Computed values

Sc2SnN3 [Immm, no. 71]
functional: BEEF-vdW
heat of formation: -0.97 eV per atom

TaFePtPd [I-4m2, no. 119], (001) biaxial strain, ε = +2%
functional: HSE06
remark: without LO-TO splitting
top zone-centre optical mode: 200 1/cm

magnesium gallium selenide (MgGa2Se4) [P-42m, no. 111]
functional: r2SCAN-L
volume: 25.2 Å3/atom

SrAlSnH [P3m1]
functional: PBEsol
remark: without LO-TO splitting
top zone-centre optical mode: 1267 1/cm

SbVO4 [I4_1/amd, no. 141]
functional: HSE06
electron effective mass: 0.90 m0

Zr2MoN [Immm, no. 71]
functional: PET-MAD-S 1.6 (machine-learned potential)
heat of formation: -0.75 eV per atom

NaCl-type indium(III) arsenide
functional: LDA
electronic density of states near the Fermi level (within about 0.4 eV): 0.486 states/eV per atom

In2AlGaSe4 [C2, no. 5]
functional: MACE-MPA-0 (machine-learned potential)
volume: 28.3 Å3/atom